monoclinic ordered Ge0.5Si2.5N4 (space group Pm, No. 6), ε_biax = -2.4% in the (001) plane, all other strains zero
functional: SCAN
calculated smallest valence-to-conduction band gap at the same k-point: 4.939 eV

diopside (CaMgSi2O6) (space group C2/c, No. 15), [010] axis strained uniaxially by +1.5%
functional: PBE+D3(BJ)
calculated smallest valence-to-conduction band gap at the same k-point: 4.905 eV

rhombohedral Y3InN4 (space group R-3m, No. 166), [0001] axis strained uniaxially by -0.8%
functional: DFT-r2SCAN
calculated smallest valence-to-conduction band gap at the same k-point: 1.889 eV

h-BaTiO3, [1-100] axis strained uniaxially by +2%
functional: HSE06+D3(BJ)-ATM
calculated smallest valence-to-conduction band gap at the same k-point: 3.212 eV
observed: unstrained BaTiO3 (P4mm): smallest direct gap = 3.05 eV (298 K, optical absorption)